{"compound": "RbCdAs", "space_group": "P4/nmm", "method": "TPSSh", "calculated minimum direct band gap [eV]": 0.908}
{"compound": "TaRhCoZn", "space_group": "I-4m2", "method": "r2SCAN meta-GGA", "atomic volume [Å³ per atom]": 14}
{"compound": "PdGa7", "space_group": "Fm-3m", "method": "optB86b-vdW", "N(E) within ~0.2 eV of EF [states/eV per atom]": 0.426}
{"compound": "Ni2CuIn", "space_group": "P4/mmm", "method": "DFT (PBEsol)", "bulk modulus B [GPa]": 164}